Simulation summary

| compound | space group | case | theory | remark | result |
|---|---|---|---|---|---|
| KRbCdSiS4 | #23 | - | WC | doubtful | directionally averaged hole effective mass (harmonic mean) 1.774 mₑ |
| VNICl3 | P-1 | - | rVV10 | doubtful | directionally averaged hole effective mass (harmonic mean) 1.959 mₑ |
| Ba2Ca7Se3Te6 | #8 | - | HSE06 | - | directionally averaged hole effective mass (harmonic mean) 0.389 mₑ; enthalpy of mixing ΔH_mix from the P-3m1 end members Ca3SeTe2 and Ba3SeTe2 34.73 meV/atom |
| Cs3GaAs2 | #15 | - | r2SCAN | doubtful | directionally averaged hole effective mass (harmonic mean) 2.183 mₑ |
| AgCoF4 | #65 | - | r2SCAN | not the ground state; doubtful | directionally averaged hole effective mass (harmonic mean) 2.157 mₑ |
| Cu2HgSiSSe3 | #8 | - | PBEsol+U | - | directionally averaged hole effective mass (harmonic mean) 0.231 mₑ |
| AuAlS2 | #72 | - | rev-vdW-DF2 | - | directionally averaged hole effective mass (harmonic mean) 0.288 mₑ; Voigt–Reuss–Hill shear modulus 17.04 GPa; Hill Young's modulus E_H 42.86 GPa; VRH Poisson's ratio 0.258 |
| Zn2OS | #122 | - | r2SCAN+rVV10 | - | directionally averaged hole effective mass (harmonic mean) 0.550 mₑ |
| Li4H16AsP3C4O12 | #1 | - | rVV10 | doubtful: the cell isn't fully relaxed | directionally averaged hole effective mass (harmonic mean) 6.667 mₑ; enthalpy of mixing ΔH_mix from the P21/c end members LiH4PCO3 and LiH4AsCO3 0.658 meV/atom |
| NaCN4H3O | #51 | - | r2SCAN | doubtful | directionally averaged hole effective mass (harmonic mean) 1.822 mₑ |
| ordered Mg0.4Cd0.2Zn0.4Se | #44 | - | r2SCAN | - | directionally averaged hole effective mass (harmonic mean) 0.572 mₑ |
| ordered PbHgSe1.75S0.25 | #156 | - | PBEsol | - | directionally averaged hole effective mass (harmonic mean) 0.623 mₑ; enthalpy of mixing ΔH_mix from the P3m1 end members PbHgS2 and PbHgSe2 5.680 meV/atom |
| BSb | P42/mnm | - | HSEsol | - | directionally averaged hole effective mass (harmonic mean) 0.271 mₑ |
| CaOCl | C2/m | sheet, 2 layers | rVV10 | - | directionally averaged hole effective mass (harmonic mean) 1.726 mₑ |
| SrPtWO6 | #149 | - | SCAN+rVV10 | - | directionally averaged hole effective mass (harmonic mean) 1.546 mₑ |
| ordered Hg0.2Mg0.4Zn0.4Se0.2Te0.8 | #8 | - | r2SCAN | - | directionally averaged hole effective mass (harmonic mean) 0.262 mₑ |